Compound; Space group; Case; Method; Remark; Result
hexagonal intermetallic LiPd2Bi2; P-6m2; (10-11) surface, sites: 1; RPA, on RPBE's structures; -; RPA adsorption energy of O 0.37 eV
orthorhombic tantalum tungsten boride (TaWB2); Amm2; (111) surface, sites: 1; RPA, on RPBE's structures; -; RPA adsorption energy of O -1.25 eV
Chevrel-phase Mo3Se4; -; (10-11) surface, sites: 1; RPA, on RPBE's structures; relaxed again to a volume 10% larger than its try's; "RPA adsorption energy of O 0.57 eV; OH adsorption energy (RPA) 0.15 eV; atomic oxygen adsorption energy minus OH adsorption energy within the random-phase approximation (RPA) 0.42 eV"
cubic PtSbTe; P2_13; (100) surface, sites: 1; RPA, on RPBE's structures; -; "RPA adsorption energy of O 1.49 eV; CO adsorption energy (RPA) -0.32 eV; atomic oxygen adsorption energy minus CO adsorption energy within the random-phase approximation (RPA) 1.81 eV"
RhCu4; R-3m; (0001) surface, sites: 1; RPA, on RPBE's structures; -; "RPA adsorption energy of O 0.33 eV; OH adsorption energy (RPA) -0.28 eV; atomic oxygen adsorption energy minus OH adsorption energy within the random-phase approximation (RPA) 0.60 eV"
tetragonal palladium tin silicide (Pd5SnSi); P4/mmm; (001) surface, sites: 1; RPA, on RPBE's structures; -; "RPA adsorption energy of O 0.98 eV; CO adsorption energy (RPA) -1.01 eV; atomic oxygen adsorption energy minus CO adsorption energy within the random-phase approximation (RPA) 1.99 eV"
Heusler Rh2CuSn; -; (110) surface; RPA, on RPBE's structures; -; RPA adsorption energy of O 0.83 eV
orthorhombic intermetallic Mg2Rh3Al; Cmmm; (010) surface, sites: 1; RPA, on RPBE's structures; -; "RPA adsorption energy of O -0.23 eV; CO adsorption energy (RPA) -1.65 eV; atomic oxygen adsorption energy minus CO adsorption energy within the random-phase approximation (RPA) 1.43 eV"
Heusler Co2MnGe; -; (110) surface, sites: 1; RPA, on RPBE's structures; -; RPA adsorption energy of O -0.88 eV